PET-OMat-S (machine-learned potential) run on Ni2AuZn (Cmmm, No. 65) finished: minimum optical phonon frequency ω_min at the Γ point (imaginary modes negative) = 51.89 cm^-1
DFT (r2SCAN) run on Mg2In3 (R-3m, No. 166) (remark: without LO-TO splitting) finished: highest phonon wavenumber at q = 0 (without LO–TO splitting) = 235 cm^-1
DFT (PBEsol) run on Ti2Mo2Ru (I4/mmm) finished: electronic DOS in a window of about ±0.2 eV centered on the Fermi energy = 0.471 states/eV per atom, Hill-averaged shear modulus GH = 109.2 GPa, Young's modulus E in the Hill approximation = 281.3 GPa, second-order elastic constant C11 = 429.6 GPa, second-order elastic constant C12 = 110.4 GPa, second-order elastic constant C13 = 131.5 GPa
DFT (r2SCAN) run on KNaYScTe4 (P2/m, No. 10) finished: minimum optical phonon frequency ω_min at the Γ point (imaginary modes negative) = 55.15 cm^-1
DFT (r2SCAN) run on W2ZnO4 (Fd-3m, No. 227), -2.25% biaxial strain in the (111) plane finished: volume per atom = 11 Å³/atom
DFT (r2SCAN) run on BaLaAuTe3 (P2_1/m, No. 11) (remark: doubtful: this method may have relaxed the cell to another structure than the given one) finished: directionally averaged hole effective mass (harmonic mean) = 0.453 m0
AM05 run on Cd2LaZn3 (P6/mmm, No. 191), on the lattice of Mg2LaZn3 finished: electronic DOS in a window of about ±0.2 eV centered on the Fermi energy = 0.424 states/eV per atom
optB88-vdW run on 1T-HfS2 (P-3m1, No. 164), at 4 GPa finished: volume per atom = 21 Å³/atom
rMS-RPBEl run on Cu6AuAl (P-6m2, No. 187) finished: heat of formation = -0.1 eV per atom
DFT (r2SCAN) run on Cu2InGaSe4 (I-4, No. 82) finished: calculated density = 5.617 g/cm^3, avg. NN distance rNN = 2.442 Å, cell parameter a = 5.704 Å, unit cell dimension c = 11.41 Å, average distance between Ga and its 4 nearest neighbours = 2.441 Å, average distance between In and its 4 nearest neighbours = 2.609 Å
WC run on TiMo2AlC2 (P6_3/mmc, No. 194) finished: electronic DOS in a window of about ±0.4 eV centered on the Fermi energy = 0.444 states/eV per atom
r²SCAN+SOC run on ScFe (Pm-3m) finished: electronic DOS in a window of about ±0.2 eV centered on the Fermi energy = 1.480 states/eV per atom, maximum local spin moment = 2.643 Bohr magnetons, maximum absolute m_orb over all atomic sites = 0.062 Bohr magnetons